Computed values

Task: estimate the r2SCAN meta-GGA result for Cd2TlBO3BrCl in R3.
Answer: directionally averaged hole effective mass (harmonic mean) 2.638 m_0

Q: What does r2SCAN meta-GGA give for CdMg2BeTe4 in Cm?
A: The directionally averaged hole effective mass (harmonic mean) is 0.382 m_0, the maximum phonon frequency at Γ (simulation cell) is 423.3 cm⁻¹ and the BeCd3Te4–BeMg3Te4 mixing energy (Cm endmembers as reference) is 2.130 meV/atom.

Task: estimate the DFT-LDA result for TiSiC2 in Pmc21.
Answer: directionally averaged hole effective mass (harmonic mean) 0.550 m_0

Q: What does GGA-PBEsol give for ordered Sn0.375Si0.625 in P-43m?
A: The directionally averaged hole effective mass (harmonic mean) is 0.159 m_0, the shear modulus (VRH average) is 41.78 GPa, the E_Hill is 104.1 GPa, the C11 is 108.9 GPa and the C12 is 47.93 GPa.

Q: What does r2SCAN meta-GGA give for CsKTe in R-3m (remark: doubtful)?
A: The directionally averaged hole effective mass (harmonic mean) is 4.720 m_0.

Q: What does r2SCAN meta-GGA give for AlIn3Ge2S2 in C2?
A: The directionally averaged hole effective mass (harmonic mean) is 0.598 m_0.

Task: estimate the GGA-PBEsol result for TaLiO2 in P63/mmc.
Answer: directionally averaged hole effective mass (harmonic mean) 0.652 m_0, shear modulus (VRH average) 113.9 GPa, E_Hill 279.7 GPa, C11 478.5 GPa and C12 119.0 GPa

Task: estimate the HLE16 result for CdB2GeO6 in R-3 (remark: doubtful).
Answer: directionally averaged hole effective mass (harmonic mean) 2.419 m_0

Task: estimate the HSE06 hybrid DFT result for In2HgCu2SeS4 in Cm.
Answer: directionally averaged hole effective mass (harmonic mean) 0.344 m_0 and Cu2HgIn2S5–Cu2HgIn2Se5 mixing energy (Cm endmembers as reference) 4.066 meV/atom

Task: estimate the MS1 result for Sc2C3N6 in C2/m.
Answer: directionally averaged hole effective mass (harmonic mean) 1.284 m_0

Q: What does OFR2 give for Zn2Ag2TeO6 in C2/m?
A: The directionally averaged hole effective mass (harmonic mean) is 1.609 m_0.

Task: estimate the GGA-PBEsol result for ZnHg2Sn2S5 in R3m (remark: doubtful: the gap is so narrow that the bands may be inverted).
Answer: directionally averaged hole effective mass (harmonic mean) 0.234 m_0

Task: estimate the TASK result for CuAg2AsS4 in I-4.
Answer: directionally averaged hole effective mass (harmonic mean) 0.418 m_0

Task: estimate the optB88-vdW result for Al2In3P2As3 in R3m.
Answer: directionally averaged hole effective mass (harmonic mean) 0.081 m_0

Q: What does r2SCAN+rVV10 give for MnGaP2O8 in C2 (remark: doubtful)?
A: The directionally averaged hole effective mass (harmonic mean) is 3.420 m_0.

Q: What does GGA-PBEsol give for SnThLi2Se4 in P2/m (remark: doubtful)?
A: The directionally averaged hole effective mass (harmonic mean) is 0.291 m_0.

Q: What does r2SCAN+rVV10 give for Al3GaInSb5 in R3m?
A: The directionally averaged hole effective mass (harmonic mean) is 0.152 m_0.

Task: estimate the r2SCAN meta-GGA result for MgCd2S2Te in I-4m2 (remark: doubtful).
Answer: directionally averaged hole effective mass (harmonic mean) 0.568 m_0

Q: What does TM give for Ga6Ca4O13 in I-43m (remark: doubtful)?
A: The directionally averaged hole effective mass (harmonic mean) is 5.884 m_0.

Q: What does GGA-PBEsol give for Cd2Mg2TeS3 in Cm (remark: doubtful)?
A: The directionally averaged hole effective mass (harmonic mean) is 0.490 m_0.

Q: What does r2SCAN+D3(BJ)-ATM give for In2Zn2CdO6 in R3m?
A: The directionally averaged hole effective mass (harmonic mean) is 1.360 m_0.

Q: What does r2SCAN+D3(BJ)-ATM give for CuAuCs2Se2 in C2/m (remark: doubtful)?
A: The directionally averaged hole effective mass (harmonic mean) is 0.448 m_0.

Q: What does r2SCAN+rVV10+SOC give for AgYGe2S4 in P2/m?
A: The directionally averaged hole effective mass (harmonic mean) is 0.255 m_0.

Q: What does HSE06 hybrid DFT give for Lu2La4O9 in P3m1 (remark: doubtful)?
A: The directionally averaged hole effective mass (harmonic mean) is 5.630 m_0.

Task: estimate the r2SCAN meta-GGA result for Cu2HgSiSTe2Se in Cm.
Answer: directionally averaged hole effective mass (harmonic mean) 0.271 m_0, maximum phonon frequency at Γ (simulation cell) 470.3 cm⁻¹ and Cu2HgSiSSe3–Cu2HgSiSTe3 mixing energy (Cm endmembers as reference) 13.16 meV/atom

Task: estimate the HSE06 hybrid DFT result for Mg2SiGeSe6 in R3.
Answer: directionally averaged hole effective mass (harmonic mean) 0.476 m_0 and MgGeSe3–MgSiSe3 mixing energy (R-3 endmembers as reference) 1.160 meV/atom

Task: estimate the r2SCAN meta-GGA result for Ca6SiGeO2 in Fm-3m (remark: doubtful: the gap is so narrow that the bands may be inverted).
Answer: directionally averaged hole effective mass (harmonic mean) 0.060 m_0

Task: estimate the r2SCAN meta-GGA result for Cs4HCl2Br in P2/m (remark: doubtful).
Answer: directionally averaged hole effective mass (harmonic mean) 4.889 m_0

Q: What does SCAN+rVV10 give for Au2GeSe3 in Cc?
A: The directionally averaged hole effective mass (harmonic mean) is 0.716 m_0.

Q: What does r2SCAN+rVV10 give for CaInSCl in R3m?
A: The directionally averaged hole effective mass (harmonic mean) is 0.801 m_0.

Q: What does rVV10 give for ordered ZnCl1.5Br0.5 in Pmm2 (remark: doubtful)?
A: The directionally averaged hole effective mass (harmonic mean) is 1.403 m_0.

Q: What does DFT-LDA give for FeKI4 in P-4?
A: The directionally averaged hole effective mass (harmonic mean) is 1.483 m_0 and the highest spin magnetic moment among all atomic sites is 3.377 μB.